Simulation summary

crystal; space group; system; theory; remark; result; lab value
cubic Sr2HfZrO6; Fm-3m, no. 225; at 10 GPa; PBEsol; -; "unit cell dimension a 8.095 angstrom; ρ_calc 6.773 g/cm^3; mean nearest-neighbour distance 2.191 angstrom; shortest bond length from Sr to its first coordination sphere 2.862 angstrom; largest Sr–ligand distance in the first coordination shell 2.862 angstrom; volumetric change -5.132 %"; -
triclinic KNaGa2O4; P1, no. 1; -; PBEsol; doubtful; hole effective mass mh* harmonically averaged over directions 1.876 m_e; -
SiGe; R-3m; -1% biaxial strain in the (11-20) plane; PBE; -; calculated band gap 0.4 eV; Si0.5Ge0.5 (alloy, amorphous): optical gap = 1.43 eV (film, hydrogenated a-Si,Ge:H, about 50 at.% Ge, magnetron sputtered, Tauc plot)
monoclinic Ni3Sn3Bi; Cm, no. 8; -; PBE; -; DOS within ~0.2 eV of EF 0.493 states/eV per atom; -